AlMn<sub>2</sub>Ta (space group No. 225) / LDA / net moment 0.49 μB per atom
CoFe<sub>2</sub>Pd (space group No. 123), (110)-oriented surface, slab thickness = 7.8 Å / PBE / net moment 1.99 μB per atom
FeNi<sub>4</sub>Pd<sub>2</sub> (space group No. 12), (100)-oriented surface, slab thickness = 12.7 Å / r²SCAN / net moment 0.97 μB per atom
CsCl-type cerium monotelluride, (110)-oriented surface, slab thickness = 10.6 Å / r2SCAN+D3(BJ) / net moment 0.92 μB per atom
AlO<sub>3</sub>Ti (space group No. 161) / AM05 / net moment 0.20 μB per atom
CoNiCu (space group Imm2), (110) surface, 10.1 Å film / revPBE / net moment 0.79 μB per atom
NiFe (space group P4mm), (110) surface, 5.3 Å film / PBE / net moment 1.78 μB per atom
Co<sub>3</sub>LaNiZn (space group No. 187) / optB88-vdW / net moment 0.55 μB per atom
vanadium dioxide, thin film exposing the (100) face, approximately 9 Å thick, with S on the outermost O sites / LDA / net moment 0.30 μB per atom
dicobalt boride (space group No. 140), (101)-oriented surface, slab thickness = 4.8 Å / PBE / net moment 0.70 μB per atom
inverse Heusler AlCoMn<sub>2</sub>, (110)-oriented surface, slab thickness = 8.0 Å / SCAN / net moment 1.99 μB per atom
CoAl (space group R-3m), (11-20) surface, 6.8 Å film / LDA / net moment 0.34 μB per atom
CoNiPdPt (space group No. 99), (110)-oriented surface, slab thickness = 5.6 Å / PBEsol / net moment 0.90 μB per atom
Li<sub>4</sub>NbTi<sub>3</sub> (space group No. 229) / PBE / net moment 0.11 μB per atom
MnPS3, sheet / HSE06 (remark: not the ground state) / net moment 1.00 μB per atom
CdCl2-type CoCl2 (space group R-3m), sheet, 1 layer / LDA / net moment 1.00 μB per atom
wolframite-type MnMoO4 (space group P2/c), (001) surface, 5.0 Å film / LDA+U (remark: not the ground state) / net moment 0.83 μB per atom
MoNiSi (space group No. 216) / AM05 / net moment 0.47 μB per atom
nickel (space group No. 225), (111)-oriented surface, slab thickness = 10.2 Å / LDA / net moment 0.64 μB per atom
TaTiO4 (space group Cmmm), (010) surface, 3.4 Å film / vdW-DF-C09 / net moment 0.17 μB per atom
FeGeMn<sub>2</sub> (space group No. 40) / LDA / net moment 1.35 μB per atom
gadolinium scandate (space group No. 62), (001)-oriented surface, slab thickness = 8.2 Å / r²SCAN / net moment 1.40 μB per atom
VFeBr6 (space group R3) / rev-vdW-DF2 (remark: not the ground state) / net moment 0.76 μB per atom
Li2NbOsO6 (space group R-3) / PBEsol / net moment 0.18 μB per atom